Within PBEsol+U, Cu4C4N4Se3S [R3m] (remark: doubtful: it includes the strain energy of another functional's geometry) is found to have a ΔH_mix relative to CuCNS (R3m) and CuCNSe (R3m) of 1.225 meV/atom.